crystal, space group, case, method, remark, isotropic hyperfine constant a of yttrium-89 [MHz], axial component b of the ⁸⁹Y hyperfine tensor (where A∥ = a + 2b) [MHz]
HfO2, No. 29, "pair made of Sr replacing Hf and Y replacing Hf (Sr_Hf–Y_Hf), charge 0, spin 1/2, about C1 symmetry, nucleus: Y with 8 O at 2.10 to 2.53 Å, part of the defect, 4.34 Å from the atom with the most spin", hybrid DFT (HSE06), "a lower, rearranged state exists; the electron may be partly the host's own; the isotropic part lacks core polarization", -0.36, -0.31
cubic Y2O3, Ia-3, "Hf on Y's site next to a vacancy of Y, charge -1, spin 1/2, on the Y site with 6 O at a mean 2.28 Å and the Y site with 6 O at a mean 2.28 Å, about C1 symmetry, nucleus: Y with 6 O at 2.21 to 2.37 Å, 2.28 Å from the atom with the most spin", PBEsol on HSE06 geometries, this charge is never the stable one; the isotropic part lacks core polarization, 6.40, -0.17
AlN, -, "pair made of Sc replacing Al and Y replacing Al (Sc_Al–Y_Al), charge -1, spin 1/2, about C1 symmetry, nucleus: Y with 5 N at 2.15 to 3.00 Å, part of the defect, 3.05 Å from the atom with the most spin", hybrid DFT (HSE06), hardly checked against measurements for such a metal; the isotropic part lacks core polarization, -37.2, -10.8
HfZrO4, No. 7, "Y replacing Zr (Y_Zr), polar orthorhombic phase, Hf and Zr in alternate (001) planes, charge +1, spin 1, about C1 symmetry, nucleus: Y with 8 O at 2.14 to 3.04 Å, part of the defect, 2.38 Å from the atom with the most spin", hybrid DFT (HSE06), "a lower, rearranged state exists; the isotropic part lacks core polarization", 2.31, -0.33